Computed values

N on O's site in BaAu2O4 [I41/a] was studied in r2SCAN with HSE06 band edges, where its no. of unpaired electrons for defect charge +1 equals 0.00, its no. of unpaired electrons for defect charge 0 equals 1 and its no. of unpaired electrons for defect charge -1 equals 0.00.